| compound | space group | theory | result |
|---|---|---|---|
| Y₃Rh₅Si₂ | P4/mbm, tetragonal | r²SCAN | single-crystal elastic constant C11 217 GPa; single-crystal elastic constant C12 96.3 GPa; single-crystal elastic constant C13 97.8 GPa; single-crystal elastic constant C33 267 GPa; single-crystal elastic constant C44 65.8 GPa; single-crystal elastic constant C66 75.1 GPa |
| Y₅MgAu₆ | Immm, orthorhombic | r²SCAN | color coordinate L* 72; color coordinate a* 8; CIE b* 11; CIE 1976 a,b chroma 14 |
| Sc₃Ni₁₁Si₄ | P6₃/mmc, hexagonal | r²SCAN | 400–700 nm absorption cross section per volume of a sphere in water in the small-particle limit 17 μm²/μm³; 700–1350 nm absorption cross section per volume of a sphere in water in the small-particle limit 4.3 μm²/μm³ |
| Y4Fe3IrSi4 | P-4m2 | r²SCAN | yttrium 4d occupation number per atom 2.2; normalized first moment of the occupied Y 4d projected density of states about E_F -2.24 eV; iron 3d occupation number per atom 6.9; normalized first moment of the occupied Fe 3d projected density of states about E_F -2.22 eV; iridium 5d occupation number per atom 8.1; normalized first moment of the occupied Ir 5d projected density of states about E_F -3.72 eV |
| C11H9NO4 | P21 | r2SCAN+rVV10 | mean atomic volume 9.3 Å³ per atom |
| Cs₂RbV₃F₁₂ | P1̄, triclinic | r2SCAN+U shifted to the HSE06 gap | photon energy at which the direct absorption coefficient reaches 1 μm⁻¹ 3.34 eV; computed blueshift of the absorption onset from the bandgap 0.01 eV; photon energy at which the direct absorption coefficient reaches 10 μm⁻¹ 6.92 eV; direct-transition absorption coefficient α(589 nm) 0.00 per μm; ideal solar cell efficiency for a 0.5 μm thick absorber with direct absorption only 1.5 % |
| Ti₄CuGa₅ | P4/m, tetragonal | r²SCAN | N(E_F) 0.59 per eV per atom |
| Mg₂Ni₂Ga₃ | C2/m, monoclinic | r²SCAN | heat of formation -0.36 eV per atom |
| BaAgAuSe₂ | Cmme, orthorhombic | r2SCAN+rVV10 | first-neighbor distance r(Au–Se) 2.45 Å; first-neighbor distance r(Ag–Se) 2.82 Å; first-neighbor distance r(Ba–Se) 3.31 Å |
| NiSnGe | Pnma, orthorhombic | r²SCAN | 400–700 nm absorption cross section per volume of a sphere in water in the small-particle limit 13 μm²/μm³; 700–1350 nm absorption cross section per volume of a sphere in water in the small-particle limit 5.2 μm²/μm³ |
| Nb4CoAs | P4/mcc | r²SCAN | worst-axis resistivity scaling figure of merit ρ_0 × λ 34.4 ×10⁻¹⁶ Ω m² |
| Ca3MgCu2 | C2/m | r²SCAN | width of the photon-energy range with hyperbolic dispersion 0.00 eV; avg. Im ε_inter for λ from 800 to 2500 nm 30 |
| RbBaAlTe₃ | Cmcm, orthorhombic | r2SCAN+rVV10 | mean Bader basin volume V_Bader of Rb 30.8 Å^3; mean Bader basin volume V_Bader of Ba 29.3 Å^3; mean Bader basin volume V_Bader of Al 9.7 Å^3; mean Bader basin volume V_Bader of Te 57.5 Å^3 |
| Cs₃VO₃S | P2₁/m, monoclinic | r2SCAN+rVV10 | energy separation between the two highest valence bands 0.00 eV |
| Sc₂Mo₃Si₄ | P2₁/c, monoclinic | r²SCAN | unscreened free-carrier plasma energy ħω_p 1.57 eV; minimum unscreened plasma energy over polarizations 1.47 eV; first (lowest) plasmon energy 19.53 eV; opaque-surface solar absorptance α_sol 46 %; luminous transmittance T_lum for a 10 nm thin film 23 %; width of the photon-energy range with hyperbolic dispersion 0.00 eV |
| TaNb3S6 | P6322 | r²SCAN | E(VB) − E(VB−1) in the spin channel of the valence-band maximum 0.00 eV |
| GdYAl₆ | P6̄m2, hexagonal | r²SCAN | Drude plasma frequency 3.74 eV; rms Fermi velocity ⟨v_F²⟩^(1/2) 5.82 ×10⁵ m/s; product of electrical resistivity ρ and carrier mean free path λ 22.1 ×10⁻¹⁶ Ω m²; minimum plasma frequency 2.80 eV; max. plasma freq. 5.12 eV; product of resistivity and electron mean free path along the most favourable axis 12.1 ×10⁻¹⁶ Ω m² |
| Ti2Ru5AlB2 | P4/mbm | r²SCAN | N(E_F) 0.54 per eV per atom |
| IrPtBi₆ | C2/m, monoclinic | r2SCAN+rVV10 | mean atomic volume 29.1 Å³ per atom |
| TlIn₄I₅ | R3̄m, rhombohedral | r2SCAN+rVV10 shifted to the HSE06 gap | computed blueshift of the absorption onset from the bandgap 0.06 eV; photon energy at which the direct absorption coefficient reaches 10 μm⁻¹ 2.69 eV; direct-transition absorption coefficient α(589 nm) 3.2 per μm; ideal solar cell efficiency for a 0.5 μm thick absorber with direct absorption only 26.1 % |
| Ni₄AlGe₃ | Cm, monoclinic | r²SCAN | color coordinate L* 77; color coordinate a* 1; CIE b* 8; CIE 1976 a,b chroma 8 |
| Bi₂Cu(SeO₃)₄ | P2₁/c, monoclinic | r2SCAN+U | mean net atomic charge of Bi from Bader analysis 2.10 e; mean net atomic charge of Cu from Bader analysis 1.28 e; mean net atomic charge of Se from Bader analysis 2.06 e; mean net atomic charge of O from Bader analysis -1.14 e |
| CuAu2Zn | I-4m2 | r²SCAN | interband imaginary permittivity ε″ at 0.5 eV 57; interband imaginary permittivity ε″ at 0.75 eV 36; interband imaginary permittivity ε″ at 1 eV 24; interband imaginary permittivity ε″ at 1.25 eV 12; interband imaginary permittivity ε″ at 1.5 eV 7.0; interband imaginary permittivity ε″ at 2 eV 4.1 |
| Sr2PdZn4Si3 | P-4m2 | r²SCAN | reflectance dip wavelength 750 nm; reflectance at the dip 39 % |